[r²SCAN] Ta2C (P-3m1), Mg_i migration: Q_Bader(Mg), lowest-energy state = 1.37 e, local magnetic moment on Mg in the most stable configuration = 0 μ_B, relaxation volume Ω_rel of the lowest-energy state = 17.8 Å3, shortest Mg-Ta distance in the lowest-energy state = 2.39 Å, shortest Mg-C distance in the lowest-energy state = 2.45 Å
[r²SCAN] diffusion of Cl within the plane of the Σ3 (111)/[1-10] symmetric tilt GB of FCC Ir (remark: this method missed its lab check): diffusion activation energy along [1-10], including any defect formation = 3.12 eV, diffusion activation energy along [11-2], including any defect formation = 3.12 eV, activation energy difference relative to bulk diffusion, along the easiest direction = -0.07 eV, ΔQ + E_seg for the direction of lowest activation energy, with ΔQ = Qgb − Q_bulk = -0.70 eV
[RPBE//r²SCAN+rVV10] HfF4(-111), reaction Hf(acac)4* → Hf vacancy + Hf(acac)4(g) at a top Hf atom (originally bonded to 6 F), 1.78 nm² cell (remark: not checked against measurements; a state may be metastable; crowded by its periodic images): energy change on desorption of the etch product = -2.06 eV
[r²SCAN on r²SCAN+rVV10 geometries] fluorinated hexagonal (wurtzite) ZnO(10-10) with a surface F density of 11.9 nm⁻², surface Zn atom (bonded to 2 F and O, and to S of the adsorbate; 0.2 Å below the adsorbate-free surface's top heavy atom) beside intact adsorbed EtSH, θ = 0.75 nm⁻² (remark: the surface is metastable, as it has a lower form; a bond of the surface opens): Bader atomic charge q(Zn) in the electronic ground state = 1.30 e, Bader charge of Zn with the core hole (hole charge included) = 1.87 e
[r²SCAN on HSE06 geometries] wurtzite GaN (P63mc), Li_Ga-V_N complex, charge 0, spin 1/2, about Cs symmetry, nucleus: Ga with 3 N at 1.89 to 1.90 Å, 3.47 Å from the atom with the most spin (remark: this charge is never the stable one; the isotropic part lacks core polarization; in a test radical the isotropic part was over 25% off the all-electron value): isotropic hyperfine parameter a(⁶⁹Ga) = 66.1 MHz, anisotropic part (A∥ − a_iso)/2 of the ⁶⁹Ga hyperfine interaction = 28.0 MHz
[DD-RSH-CAM] MgAl2O4 spinel (Fd-3m), Pb_Al (remark: spin-orbit coupling matters here, and is left out; a charge may not be stable; the host's gap may be too wide; this method missed its lab check): trap level Et − Ev (-/2-) = 8.55 eV, trap depth Ec − Et (-/2-) = 0.68 eV, trap level Et − Ev (2-/3-) = 8.72 eV, trap depth Ec − Et (2-/3-) = 0.51 eV
[HSE06 on r²SCAN geometries] amorphous In-Ga-Zn oxide (In:Ga:Zn = 2:3:1), In atom (bonded to 5 O; to 6 O without the defect; 2.51 Å from the defect) at an O vacancy (charge +2; the missing O was bonded to 2 In and 1 Ga; nearest metals In at 1.7 Å, Ga at 2.1 Å, In at 2.5 Å, Ga at 2.8 Å and Zn at 3.0 Å) (remark: such values missed their lab check, which had only other elements; a learned potential made the glass; includes a lasting rearrangement of the glass): ¹¹⁵In NMR quadrupolar coupling parameter C_Q = 346 MHz
[GGA-PBEsol] Y+V co-substituted HfO2 with the tetragonal P42/nmc structure (cation-site fractions: 9.38% Y, 9.38% V), fully relaxed, single Hf26Y3V3O64 SQS (remark: not checked against measurements): computed electronic band gap (counting any defect levels) = 2.14 eV
[r²SCAN+rVV10//rev-vdW-DF2] reaction TiCpCl3* + SiI3* → TiCpCl2* + SiClI3* on Si-terminated C49-TiSi2(021) (axes a < c < b) (remark: this method puts whole depositions too far uphill; an adsorbed state has a lower form, perhaps behind a barrier; the surface itself rearranges; an adsorbate has partly split): energy of reaction with all species adsorbed separately = -0.16 eV
[r²SCAN] monoclinic HfO2, Si_Hf-Cu_i complex, in the q = -1 charge state (remark: such values missed their lab check, which had only other elements): initial-state Hf 4f core-level binding energy shift relative to the pristine crystal for an atom 3.1 Å from the defect center = -0.31 eV, initial-state Hf 4f core-level binding energy shift relative to the pristine crystal for an atom 3.2 Å from the defect center = -0.33 eV, initial-state Hf 4f core-level binding energy shift relative to the pristine crystal for an atom 3.3 Å from the defect center = -0.24 eV, initial-state Hf 4f core-level binding energy shift relative to the pristine crystal for an atom 3.4 Å from the defect center = -0.35 eV, initial-state Hf 4f core-level binding energy shift relative to the pristine crystal for an atom 3.8 Å from the defect center = -0.01 eV, Hf 4f ΔBE (initial state, defective minus perfect crystal, 2-atom average at 4.1 Å from the defect center) = -0.41 eV
[CCSD(T)//ωB97X-D3(BJ)] gaseous AlCl3(thf), name: trichloro(tetrahydrofuran)aluminium (remark: not checked against measurements; the ion is at best metastable; a dipole-bound anion wouldn't show in this basis): AEA to a weakly bound anionic complex of fragments = 0.04 eV
[HSE] α-Al2O3 (R-3c), vanadium (V, which isn't a vacancy) on Al's site, net spin 0 μB at charge +2 and 1 μB at charge +1 (remark: such energies were too low in their lab check): vertical PL energy, conduction band electron captured by the defect at q = +2 = 5.43 eV, vertical electron photoionization energy of the defect in charge state +1 = 7.94 eV, Eem^vert (h⁺ capture, initial q = +1) = 0.17 eV, vertical photoionization energy for hole emission from charge state +2 = 2.69 eV
[HSE06+D3(BJ)] H interstitial near the amorphous SiO2/monolayer MoS2 interface, 7.7 Å from interface 2 in a-SiO2, bonded to 1 O for q = +1 and to 1 Si for q = -1 (remark: one site in one model): total spin moment in charge state 0 = 1 μ_B, IAO charge of the H atom, charge state 0 = 0.01 e, Hirshfeld spin population of the most spin-polarized atom, H, charge state 0 = 0.85 μ_B
[PBEsol on r²SCAN+rVV10 geometries] shorted metal-ferroelectric-metal structure of Pca2_1 Hf0.5Zr0.5O2(001) with Mo(110) as top and bottom electrodes, bcc molybdenum constrained to the film's in-plane cell, ordered alloy 8 cationic layers thick held at +2% biaxial strain, one domain, sharp interfaces, polarization defined against the cubic fluorite parent (remark: the same calculation in HSE06 missed its lab check): electron barrier Φe at the interface with positive bound polarization charge = 1.37 eV
[RPBE//rev-vdW-DF2] bond-breaking step HCOOH* → HCO* + OH* on Rh(111) with a pre-adsorbed (EtCp) layer of 1.9 nm⁻², supercell area of 1.57 nm² (remark: the clean surface's cell may differ in width): ΔETS relative to the clean surface (gas-phase reference for both) = -0.15 eV
[PBEsol ΔSCF on r²SCAN geometries] monoclinic HfO2(010) sandwiched between TiN(001) electrodes with an excess of 7.5 O atoms/nm², Hf atom (bonded to 7 O at 2.01 to 2.30 Å; 3.1 Å from the defect's centre; 3.1 Å into the monoclinic HfO2(010) from the electrode's outer plane) at interstitial H (2.1 Å into the monoclinic HfO2(010) from the electrode's outer plane) in a stack (remark: atoms' shifts narrowly missed their lab check; one small model of the interface; the oxide's binding energies are probably too high): EB^F(Hf 4f, solid) − EB^V(Hf 4f, HfF4 gas) = -8.79 eV
[r²SCAN] F-decorated N dangling bond with two Si neighbours near the interface of Si3N4 on the polar surfaces of GaN, N-face (000-1) GaN/a-Si3N4 interface 2, 1.8 Å into the Si3N4 (remark: one site in one model; shallow levels aren't counted; a lower structure may be missing; the passivant doesn't stay bonded at the defect; the defect moves or rebonds away from this site; the carrier is trapped on other atoms nearby): charge state with minimum formation energy at the GaN VBM = 1 e, stable charge state at the CBM of GaN = -2 e
[r²SCAN] antiferrodistortive SrTiO3, La_Sr-V_Ti complex, in the q = -3 charge state (remark: such values missed their lab check): initial-state O 1s core-level binding energy shift relative to the pristine crystal for an atom 3.5 Å from the defect center = -0.03 eV, initial-state O 1s core-level binding energy shift relative to the pristine crystal for an atom 3.6 Å from the defect center = -0.10 eV, O 1s ΔBE (initial state, defective minus perfect crystal, 2-atom average at 4.4 Å from the defect center) = 0.03 eV, initial-state O 1s core-level binding energy shift relative to the pristine crystal for an atom 4.5 Å from the defect center = -0.01 eV
[LAK with a full core hole on r²SCAN geometries] amorphous InGaZnO4 of low density (5.53 g/cm³), O atom (of a hydroxyl; neighbours In at 2.18 Å (which has 6 O), In at 2.25 Å (6 O); H at 0.967 Å; 0.97 Å from the defect) at interstitial H (charge +1; as a hydroxyl; nearest metals In at 2.7 Å, In at 2.8 Å, In at 3.0 Å, Ga at 3.2 Å and Ga at 3.3 Å), 1 eV broadening, energy scale calibrated to ZnO's measured peak (remark: such values missed their lab check; a learned potential made the glass; includes a lasting rearrangement of the glass): O K-edge absorption threshold (taken at a cross-section of 0.25 Mb) = 532.65 eV, absorption-weighted mean photon energy ⟨E⟩ at the O K edge from 528 to 548 eV = 538.99 eV, oxygen K-edge absorption peak energy (1st of 3 peaks) = 534.8 eV, energy of the 2nd of 3 maxima in the oxygen K-edge X-ray absorption spectrum = 538.7 eV, hν at O K-edge XAS peak 3 of 3 = 540.2 eV
[r²SCAN+rVV10] 2×1-reconstructed Ge(100) with OH and H sharing each dimer and no alternation of the OH side along the row, reaction O-H* + Ti(NMe2)4 → O-Ti(NMe2)3* + HNMe2 (first ligand exchange), 1.28 nm² supercell (remark: not checked against measurements): adsorption energy before reaction (negative if bound) = -0.97 eV, energy of reaction between isolated reactants and isolated products = -1.40 eV, reaction energy excluding product desorption (separated reactants to adsorbed products) = -1.58 eV, energy required to desorb the gaseous product = 0.18 eV
[r²SCAN on r²SCAN+rVV10 geometries] bare diamond(100), with symmetric dimers (2×1), surface C atom (bonded to H and 3 C; 0.1 Å above the adsorbate-free surface's top heavy atom) beside reacted H2O (split into OH (on C) and H (on C)), coverage 0.99 per nm² (remark: other products may be lower): Bader atomic charge q(C) in the electronic ground state = 0.01 e, Bader charge of C with the core hole (hole charge included) = -0.99 e
[optB88-vdW//rev-vdW-DF2] surface reaction Al(CH3CH(CH2)CH3)3Cl(ads) + RuCl3(ads) → Al(CH3CH(CH2)CH3)2Cl(ads) + Ru(CH3CH(CH2)CH3)Cl3(ads) on RuAl(110) with Al/Ru termination (remark: this method puts whole depositions too far uphill): energy of reaction with all species adsorbed separately = -1.63 eV
[HSE] 2H-AlN, Na_Al, charge +2, spin 1, about C3v symmetry, nucleus: Al with 4 N at 1.86 to 1.92 Å, 1.92 Å from the atom with the most spin, mean of 3 alike (remark: the ground state is unsure; may be spin-contaminated; the isotropic part lacks core polarization): isotropic hyperfine parameter a for ²⁷Al = -12.7 MHz, axial part b of the aluminum-27 hyperfine interaction (A∥ = A_iso + 2b) = 0.49 MHz
[GGA-PBEsol] Sr- and Ta-codoped o-HfO2 (Pca2₁), Sr at 3.12% and Ta at 6.25% of the cation sublattice, fully relaxed, single Hf29Ta2SrO64 SQS (remark: not checked against measurements): tr(ε∞)/3 = 5.18
[binary-encounter-Bethe (BEB) theory on G0W0 levels//ωB97X-D3(BJ)] gaseous CF3CH=CHCF3, name: (E)-1,1,1,4,4,4-hexafluoro-2-butene (remark: not checked against measurements): incident electron energy at maximum ionization cross section = 110 eV
[r²SCAN] non-crystalline Ga-Zn oxide of metal composition Ga:Zn = 1:1, O atom (bonded to 1 Ga and 2 Zn; 2.60 Å from the defect) at interstitial H (charge -1; as H on metal; nearest metals Zn at 1.6 Å, Zn at 2.0 Å, Zn at 3.2 Å, Ga at 3.2 Å and Zn at 3.5 Å) (remark: such values missed their lab check; a learned potential made the glass; usually not the lowest form at this charge): electric quadrupole coupling constant C_Q of the O-17 nucleus = 5.31 MHz, η (EFG) = 0.61
[RPBE//rev-vdW-DF2] the reaction SiN(CH3)2* → N(CH3)2* + Si* on Ru/Si-terminated CsCl-type RuSi(110) precovered with 6.2 C per nm², 0.97 nm² cell (remark: not checked against measurements; the surface itself rearranges; the layer rearranges into a higher form than its reference, and a lower one may exist; an adsorbed state may be short-lived; may include a further rebuilding of the surface): energy of reaction with all species adsorbed separately = -0.45 eV
[HSE] alpha-quartz GeO2 (P3121), V_Ge, M_tot = 0 μ_B at q = 0, M_tot = 1 μ_B at q = -1, metastable state at q = -1 (remark: one charge is never the lowest (negative U)): total mass-weighted distortion ΔQ (0/-1) = 6.46 amu^½ Å, maximum atomic displacement between charge states 0 and -1 = 0.39 Å
[G0W0@ωB97X-D3(BJ)//ωB97X-D3(BJ)] gaseous YCl2(OEt), name: dichloro(ethoxo)yttrium (remark: not checked against measurements): vertical ionization energy from occupied level 7 (counted from the HOMO, degenerate levels as one) = 14.6 eV, vertical ionization energy from occupied level 8 (counted from the HOMO, degenerate levels as one) = 16.0 eV, vertical ionization energy from occupied level 9 (counted from the HOMO, degenerate levels as one) = 16.5 eV, vertical ionization energy from occupied level 10 (counted from the HOMO, degenerate levels as one) = 20.5 eV, vertical ionization energy from occupied level 11 (counted from the HOMO, degenerate levels as one) = 23.6 eV, vertical ionization energy from occupied level 12 (counted from the HOMO, degenerate levels as one) = 24.1 eV
[HSE06 on r²SCAN geometries] C-doped GaP (F-43m, 6.25% of Ga sites substituted, 1.5×10²¹ cm⁻³), without spin-orbit coupling, periodic arrangement of neutral dopant atoms, undoped bulk r2SCAN cell dimensions (remark: not checked against measurements): computed center of gravity of the majority-spin in-gap impurity band relative to the valence-band maximum = 1.74 eV, computed offset from the valence band maximum to the bottom of the majority-spin in-gap dopant band = 1.15 eV, computed majority-spin in-gap impurity band maximum above the valence band edge = 1.87 eV, occupied fraction of the impurity-derived majority-spin gap states = 75 %, degree of localisation on C of the majority-spin impurity band in the gap = 19 %, percentage of the dopant-induced majority-spin band in the gap residing on the atoms next to carbon = 34 %
[r²SCAN+rVV10] a bilayer of ZrSSe (Se-Zr-S from the bottom) on PtSe2 in AbC CbA stacking, sites lettered from the bottom, anions in capitals, strained to a common lattice (remark: not checked against measurements): energy referenced to the AbC AcB stacking order = 72.32 meV per unit cell, interlayer distance between facing atomic planes = 3.743 Å, potential step (top vacuum minus bottom vacuum) = -88.2 mV
[RPBE on r²SCAN geometries] MoP (P-6m2), W migration by the vacancy mechanism, on Mo's site, paired with a vacancy of Mo (remark: not checked against measurements; a structure wasn't relaxed in its final electronic state; activation energies built on it missed their lab check): migration barrier within the (001) plane = 4.21 eV, upper bound on the barrier to 3D long-range migration, Em = 5.30 eV, highest transition-state energy among the impurity hops, referenced to the ground-state impurity–vacancy complex = 4.21 eV